rev-vdW-DF2 gives CO adsorbed on Si-terminated tetragonal MoSi2(112) (simulation cell of 1.24 nm² in the surface plane) (remark: not checked against measurements; the surface itself rearranges) a mean adsorption energy per adsorbate (negative if bound) (6.5 per nm²) of -0.72 eV, a mean adsorption energy per adsorbate (negative if bound) (8.1 per nm²) of -0.71 eV and a mean adsorption energy per adsorbate (negative if bound) (9.7 per nm²) of -0.67 eV.
RPBE//rev-vdW-DF2 predicts that a 1,3-cyclohexadiene overlayer on ruthenium(10-11) (1.59 nm² cell, chd: 1,3-cyclohexadiene) (remark: not checked against measurements; lies above a mixture of thinner and denser layers in rev-vdW-DF2) has a mean adsorption energy per adsorbate (negative if bound) (3.2 per nm²) of -0.13 eV.